Computed values

With rev-vdW-DF2, we obtain for atomic H adsorbed on Rh(111) precovered with 1.9 acac per nm² (1.57 nm² cell, acac: acetylacetonate) (remark: this method missed its lab check on clean surfaces; the clean surface's cell may differ in width) an adsorption energy penalty vs. the clean surface (positive = weaker binding) of 0.10 eV.
With r2SCAN+rVV10//rev-vdW-DF2, we obtain for atomically adsorbed chlorine on C$_{6}$H$_{6}$-covered Mo$_{3}$Si(110) (Si-terminated, initial C$_{6}$H$_{6}$ coverage 3.0/nm²) (supercell area of 2.03 nm²) (remark: the same calculation in rev-vdW-DF2 missed its lab check on clean surfaces; the clean surface's cell may differ in width) an adsorption energy penalty vs. the clean surface (positive = weaker binding) of -0.15 eV.